* the reaction Nb(CH3O)* + H* → Nb* + CH3OH* on Si-terminated NbSi2(10-12): harmonic transition-state theory on rev-vdW-DF2 (remark: this method missed its lab check on barriers; a much lower path may exist) log10 of the forward rate constant in s⁻¹ (200 °C, per site at unit coverages) -13.1, log10 of the forward rate constant in s⁻¹ (300 °C, per site at unit coverages) -8.7, log10 of the forward rate constant in s⁻¹ (400 °C, per site at unit coverages) -5.6
* the reaction CH3C(CH3)N* → CH3C(CH2)N* + H* on Mo(110): harmonic transition-state theory on r²SCAN+rVV10//rev-vdW-DF2 (remark: the same calculation in rev-vdW-DF2 missed its lab check on barriers) log10 of the forward rate constant in s⁻¹ (200 °C) 8.5, log10 of the forward rate constant in s⁻¹ (300 °C) 9.2, log10 of the forward rate constant in s⁻¹ (400 °C) 9.7, log10 of the backward rate constant in s⁻¹ (300 °C, per site at unit coverages) 2.1
* surface reaction HCOOH(ads) + Cl(ads) → HCOO(ads) + HCl(ads) on Ni(111): harmonic transition-state theory on optB88-vdW//rev-vdW-DF2 (remark: the same calculation in rev-vdW-DF2 missed its lab check on barriers; only an estimate, as no saddle converged) log10 of the forward rate constant in s⁻¹ (200 °C, per site at unit coverages) 3.0, log10 of the forward rate constant in s⁻¹ (300 °C, per site at unit coverages) 4.7, log10 of the forward rate constant in s⁻¹ (400 °C, per site at unit coverages) 5.9, log10 of the backward rate constant in s⁻¹ (300 °C, per site at unit coverages) 10.3
* reaction Ti(NH)I* + H* → Ti(NH)* + HI* on the N/Ti-terminated TiN(100) surface: harmonic transition-state theory on rev-vdW-DF2 (remark: this method missed its lab check on barriers; no saddle, and the path may rise further) log10 of the forward rate constant in s⁻¹ (200 °C, per site at unit coverages) -12.7, log10 of the forward rate constant in s⁻¹ (300 °C, per site at unit coverages) -7.9, log10 of the forward rate constant in s⁻¹ (400 °C, per site at unit coverages) -4.5, log10 of the backward rate constant in s⁻¹ (300 °C, per site at unit coverages) 13.1